HSE06 predicts that Mn2CoSn (F-43m, No. 216) (remark: without LO-TO splitting) has a top optical phonon of 239 cm-1.
PET-OMat-S (machine-learned potential) predicts that chalcopyrite AgAlSe2 (I-42d) (+2% uniaxial strain along [001], other dimensions held) (remark: without LO-TO splitting) has a top optical phonon of 334 cm-1.
HSE06 gives Ni2CuIn (P4/mmm, No. 123) (remark: without LO-TO splitting) a top optical phonon of 236 cm-1.
PBEsol predicts that cubic BaCrO3 (remark: not the ground state; without LO-TO splitting) has a top optical phonon of 454 cm-1.
r2SCAN gives RuCuSn (P4/nmm, No. 129) (remark: without LO-TO splitting) a top optical phonon of 213 cm-1.
HSE06 predicts that ZrV2C (Cmcm, No. 63) (remark: without LO-TO splitting) has a top optical phonon of 523 cm-1.
PBEsol gives zincblende magnesium selenide (F-43m, No. 216) (+3% biaxial strain in the (001) plane) (remark: without LO-TO splitting) a top optical phonon of 268 cm-1.
PET-MAD-S 1.6 (machine-learned potential) predicts that FrCsAt2 (P4/mmm, No. 123) (remark: without LO-TO splitting) has a top optical phonon of 52 cm-1.